DFT results

Mn3NiAs2 (Pmc21) was studied in r2SCAN, where its ΔE_f equals -0.4 eV per atom.
Within r2SCAN+rVV10, Fr2RbTaTe4 (I-42m) is found to have a ΔE_f of -0.9 eV per atom.
Y8Si5As (I-4) was studied in r2SCAN, where its ΔE_f equals -0.9 eV per atom.
Sc7Rh2Te2 (Imm2) was studied in r2SCAN, where its ΔE_f equals -0.9 eV per atom.
Within r2SCAN, Au3InBiSb (P21/m) is found to have a ΔE_f of -0.1 eV per atom.
Within r2SCAN, Y2Ag6Al (P-3m1) is found to have a ΔE_f of -0.2 eV per atom.
Within r2SCAN, Mg5Ni6Ga (Immm) is found to have a ΔE_f of -0.2 eV per atom.
Within r2SCAN, Mg3Ir3Ga2B (P-62m) is found to have a ΔE_f of -0.5 eV per atom.
Within r2SCAN, CaCuSn (P-6m2) is found to have a ΔE_f of -0.5 eV per atom.
Gd2Ni2Al (Immm) was studied in r2SCAN, where its ΔE_f equals -0.5 eV per atom.
Within r2SCAN, Ca2Pt3ZnSi4 (P-4m2) is found to have a ΔE_f of -0.9 eV per atom.
Na2LiPuCl6 (R3) was studied in r2SCAN+U, where its ΔE_f equals -2.2 eV per atom.